Simulation summary

We ran DFT-r2SCAN on cubic MnAuSi (F-43m, no. 216) and found that its net spin moment is 1.36 μB per atom. When cubic iron monoselenide (FeSe) (Fm-3m, no. 225) is calculated with RPBE (remark: not the ground state), the net spin moment is 1.65 μB per atom. We ran PBE+D3(BJ) on trigonal V2Zr3S2Se8 (P3m1, no. 156) and found that its net spin moment is 0.14 μB per atom. We ran DFT-PBE on hexagonal Cr3WHf9As (P6_3/mmc, no. 194) and found that its net spin moment is 0.00 μB per atom. When Fe2MnPt3Ni2 (Cmmm) is calculated with DFT-r2SCAN, the net spin moment is 1.64 μB per atom. We ran DFT-PBEsol on Fe2Co3Pt (Cmmm) (-0.8% biaxial strain in the (100) plane) and found that its net spin moment is 1.80 μB per atom. We ran DFT-PBEsol on orthorhombic GaPtMn2 (Pmmm, no. 47) (-2% uniaxial strain along [010]) and found that its net spin moment is 0.00 μB per atom. When Fe2OF3 (Amm2) is calculated with DFT-r2SCAN (remark: doubtful), the net spin moment is 1.50 μB per atom. We ran DFT-r2SCAN on rhombohedral manganous oxide (MnO) (R-3m, no. 166) (-0.5% biaxial strain in the (0001) plane) and found that its net spin moment is 0.00 μB per atom. We ran DFT-PBE on tetragonal Pd9Fe2Mn (P4/mmm, no. 123) and found that its net spin moment is 1.12 μB per atom. When orthorhombic Cu3Ni2Co (Pmmm, no. 47) (-3% uniaxial strain along [010]) is calculated with DFT-PBE, the net spin moment is 0.45 μB per atom. When cubic chromium disilicide (CrSi2) (Fm-3m, no. 225) is calculated with DFT-PBEsol, the net spin moment is 0.79 μB per atom.